compound & symmetry & theory & remark & result \\
\hline
monoclinic KHoBeF$_{6}$ & P2$_{1}$/m & r²SCAN & - & highest lattice vibrational frequency 934 cm⁻¹; highest zone-centre LO frequency 934 cm⁻¹; average phonon frequency ⟨ω⟩ 311 cm⁻¹; θ$_{D}$ (from mean phonon frequency) 596 K; width of the largest phonon bandgap 149 cm⁻¹; zero-point energy correction 57.8 meV/atom \\
tetragonal AgCuIn$_{2}$Te$_{4}$ & I$\bar{4}$ & r²SCAN+rVV10 & - & highest lattice vibrational frequency 182 cm⁻¹; highest zone-centre LO frequency 182 cm⁻¹; average phonon frequency ⟨ω⟩ 110 cm⁻¹; θ$_{D}$ (from mean phonon frequency) 211 K; width of the largest phonon bandgap 8 cm⁻¹; zero-point energy correction 20.4 meV/atom \\
monoclinic Cu₂MgSSiTe₃ & Cm, No. 8 & r²SCAN+rVV10 & - & highest lattice vibrational frequency 452 cm⁻¹; highest zone-centre LO frequency 452 cm⁻¹; average phonon frequency ⟨ω⟩ 175 cm⁻¹; θ$_{D}$ (from mean phonon frequency) 336 K; width of the largest phonon bandgap 57 cm⁻¹; zero-point energy correction 32.6 meV/atom \\
δ-Ni$_{2}$Si & - & r²SCAN & - & highest lattice vibrational frequency 415 cm⁻¹; average phonon frequency ⟨ω⟩ 241 cm⁻¹; θ$_{D}$ (from mean phonon frequency) 462 K; width of the largest phonon bandgap 62 cm⁻¹; zero-point energy correction 44.8 meV/atom; isochoric specific heat capacity (298 K) 0.454 J g⁻¹ K⁻¹ \\
ZrNBr & R-3m & r²SCAN+rVV10 & - & highest lattice vibrational frequency 707 cm⁻¹; highest zone-centre LO frequency 664 cm⁻¹; average phonon frequency ⟨ω⟩ 295 cm⁻¹; θ$_{D}$ (from mean phonon frequency) 566 K; width of the largest phonon bandgap 102 cm⁻¹; zero-point energy correction 54.8 meV/atom \\
rhombohedral PdTiF$_{6}$ & R$\bar{3}$ & r²SCAN & - & highest lattice vibrational frequency 700 cm⁻¹; highest zone-centre LO frequency 700 cm⁻¹; average phonon frequency ⟨ω⟩ 286 cm⁻¹; θ$_{D}$ (from mean phonon frequency) 549 K; width of the largest phonon bandgap 109 cm⁻¹; zero-point energy correction 53.2 meV/atom \\
orthorhombic KLiO & Cmce & r²SCAN & - & highest lattice vibrational frequency 702 cm⁻¹; highest zone-centre LO frequency 694 cm⁻¹; average phonon frequency ⟨ω⟩ 303 cm⁻¹; θ$_{D}$ (from mean phonon frequency) 581 K; width of the largest phonon bandgap 37 cm⁻¹; zero-point energy correction 56.3 meV/atom \\
Ga8BiAs7 & F-43m & r²SCAN & may be too low, without LO-TO splitting & highest lattice vibrational frequency 269 cm⁻¹ \\